With r²SCAN on r²SCAN+rVV10 geometries, we obtain for a surface Mo atom (bonded to 10 Mo, and to 2 Si of the adsorbate; level with the adsorbate-free surface's top heavy atom) beside reacted Si2Cl6 (split into 2 × ClSi (on Mo) and 4 × Cl (on Mo)) on bare Mo(110) (coverage 0.89 per nm²) (remark: other products may be lower) a Bader charge of Mo (ground state) of -0.01 e and a Bader charge of Mo (with the core hole, counting its charge) of -0.54 e.